Simulation summary

## α-cristobalite SiO2(101) with 4.9 single silanols per nm², band of the bend of OH bonded to Hf and Si (mixed with the Si-O stretch of OH bonded to Si; bend of OH bonded to Si; the higher in wavenumber of 2 such; 2 modes per cell) at the reacting site before the step Hf-O-H* + SiH(NMe2)3 → Hf-O-SiH(NMe2)2* + HNMe2 (earlier: HfCl4 binds at O-H and loses Cl as HCl, then H2O replaces the grafted group's Cl with OH, releasing HCl (three times)), 1.6 nm² cell
rev-vdW-DF2 results
remark: not checked against measurements
out-of-plane IR intensity per cell: 16 km/mol

## hydroxylated w-ZnO(0001) with a bridging OH density of 5.6 nm⁻², band of the O-H stretch of hydrogen-bonded OH bonded to Hf and Zn (one mode per cell) at the reacting site after the step O-H* + HfCl4 → O-HfCl3* + HCl, 1.1 nm² surface cell
rev-vdW-DF2 results
remark: such values missed their lab check in r2SCAN+rVV10; the slab has an unscreened polarization field; the product may have lower forms
vibrational frequency in the harmonic approximation: 1843 cm⁻¹

## the aqueous equilibrium [Cr(H3SiO4)(H2O)5]²⁺ + H3SiO4⁻ ⇌ [Cr(H3SiO4)2(H2O)4]⁺ + H2O, ligand, in any protonation state: silicate
PBE0-D3(BJ)/SMD//B3LYP-D4 with no outer waters results
remark: the same calculation in ωB97M-V/SMD missed its lab check; the method's mean absolute error on like measurements is 10.0 log units
log10 K_assoc at T = 25 °C: 18.9

## wurtzite Zn0.67Mg0.33O(0001) thin-film capacitor with its top and bottom Rh(111) electrodes shorted together, single-domain film of 8 cation layers, minority cations ordered in zigzag chains, sharp interfaces, fcc Rh electrodes strained to the film lattice
RPBE on r2SCAN+rVV10 geometries results
remark: the same calculation in HSE06 missed its lab check; a band edge is near the Fermi level in r2SCAN+rVV10, so carriers may spill into the film
n-type Schottky barrier with polarisation pointing away from the interface: 0.11 eV
n-type SBH (polarization into the interface): 0.67 eV
hole Schottky barrier height with polarization pointing away from the interface: 1.72 eV
hole injection barrier at the electrode to which the polarization points: 1.16 eV

## rhenium (#194), La impurity
r²SCAN results
remark: this method missed its lab check on differences between solutes; may not be converged with the cell's size; this route is in doubt
equilibrium activation enthalpy of vacancy-assisted diffusion, with its most stable site as the zero of energy: 3.86 eV

## amorphous Ta2O5 surface with an OH density of 4.7 nm⁻², reaction O-Ti(OiPr)3* + H2O → O-Ti(OH)(OiPr)2* + iPrOH (co-reactant's ligand exchange; following O-H* + Ti(OiPr)4 → O-Ti(OiPr)3* + iPrOH; the grafted Ti is bonded to two O and one OH of the surface), 1.27 nm² supercell
HSE06-D3(BJ)//r2SCAN+rVV10 results
remark: r2SCAN+rVV10 missed its lab check on barriers; one patch of a glass that a learned potential made; the barrier may be largely the molecule's release from another site
forward reaction barrier from the adsorbed state: 0.93 eV
transition state energy with respect to the isolated reactants: 0.29 eV
backward barrier from the adsorbed products: 0.05 eV

## 4H-SiC(0001), with one H on each top Si atom, reacted ClF3 (split into ClF (with no bond to the surface) and 2 × F (on Si)), coverage 1.02 per nm²
r2SCAN on r2SCAN+rVV10 geometries results
remark: other products may be lower
adsorbate-induced vacuum level shift relative to the adsorbate-free surface: 1.21 eV

## InAl3P4 (P-43m), C on Al's site, an ordered alloy
HSE results
remark: a charge may not be stable; this method missed its lab check on levels
ZPL energy for hole capture by the 0 charge state: 1.60 eV
lattice reorganization energy λ (h⁺ capture, initial q = 0): 0.97 eV
average phonon energy for hole capture in charge state 0: 19 meV
lower bound on the Huang–Rhys factor S for hole capture in charge state 0: 51.4
classical hole capture barrier from the configuration coordinate diagram (initial charge 0): 0.10 eV
free-to-bound emission peak (radiative hole capture, initial q = 0): 0.63 eV

## reaction Ir(C2H4)2(acac)* + O* → Ir(C2H4)2* + CH3C(O)2CHC(CH3)O* on Ir(100), acac: acetylacetonate
r2SCAN+rVV10//rev-vdW-DF2 results
remark: this method puts whole depositions too far uphill; a bond is so stretched that an adsorbate may be little more than its pieces
reaction energy with each species adsorbed separately: -0.94 eV

## RuF5* → RuF4* + F* on Ru/Si-terminated CsCl-type RuSi(110) with 4.1 I/nm² preadsorbed, supercell area of 0.97 nm²
RPBE//rev-vdW-DF2 results
remark: the layer rearranges into a higher form than its reference, and a lower one may exist; no saddle, as the path falls straight to the products
highest energy on the proposed pathway, relative to the vapor-phase reactant: -0.97 eV

## N_O near the a-HfO2/a-In3GaZn2O8 interface, 6.4 Å deep in the a-In3GaZn2O8 layer measured from interface 1, bonded to 1 Ga, 2 In and 1 Zn
HSE results
remark: one site in one model; this method missed its lab check
isotropic 14N hyperfine parameter at the most spin-polarized atom in charge state +3: 23.3 MHz

## Zr(NEtMe)4 adsorbed on a free monolayer of MoS2, with one top S in 16 missing, coverage 0.72 per nm², intact
r2SCAN+rVV10 results
remark: the gap nearly closes, so it's sensitive to the cell and method
shortest adsorbate-surface Zr(ads)···S(surf) contact (non-bonded): 4.08 angstrom
maximum change in Zr–N bond length upon adsorption: 0.019 angstrom

## TiN(111) slab capped by a complete layer of NH in place of the next N plane, surface N atom (bonded to 3 Ti, and to Si of the adsorbate; 0.1 Å above the adsorbate-free surface's top heavy atom) beside the adsorbed product of the step N-H* + SiH2(NEt2)2 → N-SiH2(NEt2)* + HNEt2, at a coverage of 1.08/nm²
RPBE ΔSCF on r2SCAN+rVV10 geometries results
remark: its lab check passed, but had no case like this; an idealized termination; the product may have lower forms
N 1s binding energy (referenced to the Fermi level, calibrated to one measured line): 396.39 eV
N 1s binding energy shift relative to the substrate peak: -0.82 eV

## amorphous In-Ga oxide (In:Ga = 1:5), O atom (bonded to 3 Ga; 2.94 Å from the defect) at an O vacancy holding one H (charge +1; as H on metal; the missing O was bonded to 4 Ga; nearest metals Ga at 1.9 Å, Ga at 2.2 Å, Ga at 2.3 Å, Ga at 2.5 Å and Ga at 3.3 Å)
LAK on r2SCAN geometries results
remark: such values missed their lab check; a learned potential made the glass
C_Q (e²qQ/h) of ¹⁷O: 4.60 MHz

## HZO (#7), rhodium dopant on a hafnium site (RhHf), net spin moment: 1 μB for charge -4, 0 μB for charge -5, metastable defect configuration for charge -5
DD-r2SCAN results
remark: it has rearranged away from the named sites; one charge is never the lowest (negative U)
charge-state transition level (-5/-4) referenced to the VBM: 5.62 eV
charge-state transition level (-5/-4) under the CBM: 0.71 eV

## zinc-blende GaAs (F-43m), Be on Ga's site next to a vacancy of As, charge +1, spin 1/2, about Cs symmetry, nucleus: As with 4 Ga at 2.45 to 2.47 Å, 2.46 Å from the atom with the most spin, mean of 2 alike
r2SCAN on HSE06 geometries results
remark: this charge is never the stable one; the isotropic part lacks core polarization; in a test radical the isotropic part was over 25% off the all-electron value
isotropic part of the ⁷⁵As hyperfine interaction: 35.3 MHz
⁷⁵As dipolar hyperfine coupling A_dip (A∥ = A_iso + 2A_dip): 13.0 MHz

## amorphous In-Ga-Zn oxide (In:Ga:Zn = 4:2:3), O atom (of a hydroxyl; neighbours In at 2.15 Å (which has 5 O), In at 2.34 Å (6 O), In at 2.52 Å (5 O); H at 0.978 Å; 0.98 Å from the defect) at interstitial H (charge +1; as a hydroxyl; nearest metals In at 2.6 Å, In at 2.7 Å, In at 2.8 Å, In at 2.9 Å and Ga at 3.1 Å)
LAK with a full core hole on r2SCAN geometries results
remark: such values missed their lab check; a learned potential made the glass
O K-edge XAS onset shift vs. the same atom in the defect-free structure: 2.38 eV
shift in the center of gravity of the O K-edge absorption relative to the same atom without the defect: 0.78 eV

## gas-phase reaction WOF4 + CH3C(O)OH → WO(CH3C(O)O)F3 + HF
PW6B95-D3(BJ)//ωB97X-D3(BJ) results
remark: the same calculation in ωB97M-V missed its lab check on transition metals' reaction enthalpies
reaction enthalpy ΔHr (298 K): 2.0 kJ/mol

## the reaction HCOOH* → HCOO* + H* on Ru(10-15) precovered with 1.8 (EtCp) per nm², 1.69 nm² cell
RPBE//rev-vdW-DF2 results
activation barrier for the back reaction starting from separately adsorbed products: 1.51 eV

## third transition structure for aqueous oxidation of the Cd-S bond in Cd(OH)(H2O)2-SH (CdS cluster) by Br2, 3 further explicit waters, etchant at 1 mol/L, multistep oxidation; at this point: Cd-Br forms
ωB97M-V/SMD//B3LYP-D4 results
Wiberg bond index of the Cd–S bond to the leaving group: 0.33
intrinsic atomic orbital (IAO) charge on the Cd center: 1.50 e
intrinsic atomic orbital (IAO) charge of the departing sulfur: -0.54 e
WBI of the forming Cd–Br bond: 0.05

## the gas-phase reaction Hf(MeCp)2(CH3)2 + Si(NH2)4 → Hf(MeCp)(CH3)2(NH2) + Si(NH2)3(cyclo[C(CH3)CHCHCHCH]), second reactant: a molecular model of an amino group; surface modeled: silicon nitride
PBE0-D3(BJ)//ωB97X-D3(BJ) results
remark: not checked against measurements
reaction enthalpy ΔHr (298 K): 148.8 kJ/mol

## a-InGaZnO (In:Ga:Zn = 1:4:1), O atom (bonded to 3 Ga; 3.20 Å from the defect) at interstitial H (charge +1; as a hydroxyl; nearest metals Zn at 2.4 Å, Ga at 2.6 Å, In at 2.7 Å, Ga at 2.9 Å and Ga at 3.3 Å)
HSE06 on r2SCAN geometries results
remark: such values missed their lab check; a learned potential made the glass
C_Q (e²qQ/h) of ¹⁷O: 4.10 MHz

## a-InZnO (In:Zn = 5:1), O atom (bonded to 3 In; 3.46 Å from the defect) at an O vacancy holding one H (charge -1; as H on metal; the missing O was bonded to 3 In; nearest metals In at 1.7 Å, In at 1.9 Å, In at 2.3 Å, Zn at 3.0 Å and In at 3.8 Å)
LAK on r2SCAN geometries results
remark: such values missed their lab check; a learned potential made the glass; it may ionize in a larger cell; metals trap two of the electrons, and in HSE06 such forms are almost never as stable as charge +1
C_Q (e²qQ/h) of ¹⁷O: 4.74 MHz

## reaction HI* + O* → OH* + I* on Sc/Si-terminated ScSi(010) (axes c < a < b)
harmonic transition-state theory on RPBE//rev-vdW-DF2 results
base-10 logarithm of the per-site forward rate constant in s⁻¹ at 200 °C and unit coverages: 11.8
base-10 logarithm of the per-site forward rate constant in s⁻¹ at 300 °C and unit coverages: 11.9
base-10 logarithm of the per-site forward rate constant in s⁻¹ at 400 °C and unit coverages: 11.9
common logarithm of the rate constant of the back reaction in s⁻¹ per site, at 300 °C and unit coverages: -7.4